Simulation summary

triclinic AgCu$_{2}$ZrCl$_{8}$ (space group P$\bar{1}$) by r2SCAN+rVV10 => m$_{h}$ at 5° to [100] 6.9 m_e, m* of holes at 15° from the normal to (001) 15 m_e, effective hole mass along a direction 25 degrees from the crystallographic b axis 21 m_e